Simulation summary

At the DFT-PBEsol level, a neutral As vacancy defect (next to 2 B) in In₂B₂PAs₃ (Cm, #8) (32-atom cell, from the pure elements) shows a formation energy of 0.6 eV.